Simulation summary

We ran DFT-PBEsol on KTlS3 (space group Cc) and found that its calculated widest gap near the Fermi level is 0.762 eV and its calculated gap between filled and empty levels is 0.762 eV.
We ran AM05 on Zn4Se3Te (space group I-42m) and found that its calculated widest gap near the Fermi level is 1.159 eV and its calculated gap between filled and empty levels is 1.159 eV.
When Sb substituting for P (3-fold site) in BaP3 (space group C2/m) (1 in 24) is calculated with optB86b-vdW, the calculated widest gap near the Fermi level is 0.576 eV and the calculated gap between filled and empty levels is 0.576 eV.
When CaIn2SnO6 (space group R3) is calculated with DFT-HSE06, the calculated widest gap near the Fermi level is 3.325 eV and the calculated gap between filled and empty levels is 3.325 eV.